{"formula": "PtSi (101) with a RuB2 (110) overlayer", "xc": "r2SCAN+rVV10", "work of separation [J/m²]": 2.92, "shortest distance across [Å]": 2.04, "contact potential [eV]": 0.266}
{"formula": "Fm-3m K2SnCl6(110) on P-4m2 InGaP2(100) [zincblende (110)]", "xc": "r2SCAN+rVV10 with HSE06 band edges", "valence offset (film less substrate) [eV]": -3.47, "conduction offset (film less substrate) [eV]": -1.56}
{"formula": "Cu2MgSiSe4 (110) with an Au (110) overlayer, lattice match 3", "xc": "r2SCAN+rVV10", "remark": "this method failed a lab check: work of separation", "work of separation [J/m²]": 0.914}
{"formula": "Y2ZrN3", "sg": "P-3m1", "case": "(10-13) surface", "xc": "r²SCAN", "surface energy [J/m2]": 1.62}
{"formula": "bcc W (110) with a K (110) overlayer, lattice match 2", "xc": "r2SCAN+rVV10", "work of separation [J/m²]": 1.08, "shortest distance across [Å]": 3.35, "contact potential [eV]": -2.62}
{"formula": "SrTiO3 (100) on top of trigonal Si3N4 (10-10), lattice match 2", "xc": "r2SCAN+rVV10 with HSE06 band edges", "valence offset (film less substrate) [eV]": -0.498, "conduction offset (film less substrate) [eV]": -3.31}
{"formula": "LaYO3 (001) with a TaAs (101) overlayer", "xc": "r2SCAN+rVV10", "remark": "this method failed a lab check: work of separation", "work of separation [J/m²]": 2.38}
{"formula": "GaInCuAgTe4", "sg": "I-4, #82", "xc": "r²SCAN", "density [g/cm³]": 5.90, "energy above competing phases [meV/atom]": 6, "cohesive energy [eV/atom]": 2.99}
{"formula": "I4/mmm WSi2(101) on Fddd TiSi2(001), fit 2", "xc": "r2SCAN+rVV10", "work of separation [J/m²]": 3.06, "shortest distance across [Å]": 2.27, "contact potential [eV]": 1.56}
{"formula": "La2SiO5 (010) with a CoPt (101) overlayer", "xc": "r2SCAN+rVV10", "remark": "this method failed a lab check: work of separation", "work of separation [J/m²]": 1.14}
{"formula": "Fm-3m Al(111) on P63/mmc SrCuAs(11-20), fit 4", "xc": "r2SCAN+rVV10 with HSE06 band edges", "remark": "this method failed a lab check: a barrier's change between two metals on one substrate", "electron barrier [eV]": 0.423, "hole barrier [eV]": 0.102}
{"formula": "Bi2TeO5 (100) on top of SrTiO3 (100)", "xc": "r2SCAN+rVV10 with HSE06 band edges", "valence offset (film less substrate) [eV]": 0.456, "conduction offset (film less substrate) [eV]": 0.208}
{"formula": "CaI2/PtSTe van der Waals heterostructure", "xc": "r2SCAN+rVV10", "binding energy [meV/Å²]": 10.1, "spacing [Å]": 3.89, "interface dipole [eV]": -0.0887}
{"formula": "HfSSe/PtTe2 van der Waals heterostructure", "xc": "r2SCAN+rVV10", "remark": "unreliable, as it has next to no gap", "binding energy [meV/Å²]": 14.4, "spacing [Å]": 3.58, "interface dipole [eV]": 0.262}
{"formula": "ZnO (10-10) with a CaHCl (001) overlayer, lattice match 2", "xc": "r2SCAN+rVV10", "work of separation [J/m²]": 0.355, "shortest distance across [Å]": 2.54, "interface dipole [eV]": -0.541}
{"formula": "SrZn2As2 (10-11) with a Ti3AlN (100) overlayer", "xc": "r2SCAN+rVV10", "remark": "this method failed a lab check: work of separation", "work of separation [J/m²]": 1.39}
{"formula": "ScAlN2 (100) [wurtzite (11-20)] with a TiN (100) overlayer", "xc": "r2SCAN+rVV10", "remark": "this method failed a lab check: work of separation", "work of separation [J/m²]": 1.16}
{"formula": "HfCuGe2", "sg": "P4/nmm", "case": "(112) surface", "xc": "r²SCAN", "surface energy [J/m2]": 1.52}
{"formula": "P63/mmc Ta2GaC(0001) on P63/mmc WS2(0001)", "xc": "r2SCAN+rVV10", "remark": "this method failed a lab check: work of separation", "work of separation [J/m²]": 2.17}
{"formula": "RbDyS2 (0001) with a LaS (100) overlayer", "xc": "r2SCAN+rVV10", "shortest distance across [Å]": 3.48, "interface dipole [eV]": 0.328}
{"formula": "ε-GaSe (0001) on top of hexagonal MoS2 (0001)", "xc": "r2SCAN+rVV10 with HSE06 band edges", "valence offset (film less substrate) [eV]": 0.287, "conduction offset (film less substrate) [eV]": 0.622}
{"formula": "Fm-3m TaC(100) on Fm-3m BaO(100)", "xc": "r2SCAN+rVV10", "remark": "this method failed a lab check: work of separation", "work of separation [J/m²]": 0.855}
{"formula": "NiGe (001)/CoAsS (010)", "xc": "r2SCAN+rVV10 with HSE06 band edges", "remark": "this method failed a lab check: a barrier's change between two metals on one substrate", "electron barrier [eV]": 0.754, "hole barrier [eV]": 1.03}
{"formula": "Ti2InN (0001)/KLuS2 (0001)", "xc": "r2SCAN+rVV10 with HSE06 band edges", "remark": "this method failed a lab check: a barrier's change between two metals on one substrate", "electron barrier [eV]": 3.04, "hole barrier [eV]": 0.241}